Calculated properties

* (100)-oriented monoclinic NiCu6 surface (C2/m), 8.4 Å slab: r2SCAN meta-GGA work function 4.55 eV
* (010)-oriented orthorhombic CoNiB surface (Ima2), 7.4 Å slab: r2SCAN meta-GGA (remark: doubtful) work function 3.98 eV
* AuGe2, (311) film, about 8 Å thick, with Sn for the outermost Ge: GGA-PBE work function 4.19 eV
* (110)-oriented orthorhombic Si3C surface (Imm2), 6.5 Å slab: DFT-LDA (remark: doubtful) work function 4.68 eV
* MoWSeTe3, 2D slab: GGA-PBEsol (remark: doubtful) work function 4.51 eV
* Pt3Te2 (I4/mmm), sheet, 4 layers: GGA-PBE work function 3.80 eV
* B20 CoGe (P213), (001) surface, 9.3 Å film: r2SCAN meta-GGA work function 4.51 eV
* Nb5S8 (C2/m), sheet, 2 layers: PBE+D3(BJ) work function 5.97 eV
* (010)-oriented monoclinic GeSn2N4 surface (P21/m), 5.0 Å slab: GGA-PBEsol work function 5.73 eV
* TaMo (Pm-3m), (110) surface, 18.1 Å film: GGA-PBE work function 4.66 eV
* HfN (P63mc), (11-20) surface, 5.2 Å film: GGA-PBEsol work function 3.09 eV; vs observed: HfN (Fm-3m): work function = 3.7 eV
* (11-20)-oriented anti-CdI2-type dititanium monoxide surface, 7.4 Å slab: GGA-PBE work function 3.18 eV
* Ga4AlSb5 (R3m), (11-20) surface, 6.5 Å film: GGA-PBEsol (remark: doubtful) work function 4.65 eV
* (100)-oriented monoclinic Sc4AlN5 surface (C2/m), 9.0 Å slab: optB86b-vdW work function 3.62 eV
* (11-20)-oriented WC-type niobium(III) nitride surface, 7.3 Å slab: GGA-PBEsol work function 4.12 eV; vs observed: NbN (phase not stated): work function = 3.92 eV
* PtNiSi2, (010) film, about 11 Å thick (on the ordered crystal's own axes), with Ge for the outermost Si: GGA-PBEsol work function 4.75 eV
* β-Sn (I41/amd), (001) surface, 8.7 Å film: r2SCAN+rVV10 (remark: doubtful) work function 4.12 eV; vs observed: Sn (I41/amd): work function = 4.3 eV (clean surface)
* (001)-oriented C49 titanium disilicide surface, 7.1 Å slab: rSCAN work function 4.56 eV; vs observed: TiSi2 (Fddd): work function = 3.95 eV
* (110)-oriented β-cobalt metal surface, 3.7 Å slab: DFT-LDA work function 4.20 eV; vs observed: Co (fcc, Fm-3m): work function = 5 eV
* NiAgCu4 (Cm), (010) surface, 7.4 Å film: RPBE work function 4.11 eV
* (110)-oriented zinc-blende boron monoarsenide surface, 5.1 Å slab: RPBE work function 5.43 eV
* (110)-oriented L10 iron platinum surface (P4/mmm), 9.5 Å slab: GGA-PBE work function 4.93 eV
* ZrMoN2 (P-6m2), (11-20) surface, 4.5 Å film: rev-vdW-DF2 work function 3.74 eV
* IrCoAl2, (110) film, about 8 Å thick, with Ti for the outermost Al: GGA-PBEsol work function 4.73 eV